Computed values

Compound, Symmetry, Method, Result
As2 Hg1 O6, #162, a thermal average over PBEsol's bands (fitted to HSE06's), electron conductivity effective mass (HSE06) 0.248 mₑ
Ag3 Hg1 I3, #12, r²SCAN+rVV10, compression modulus 11 GPa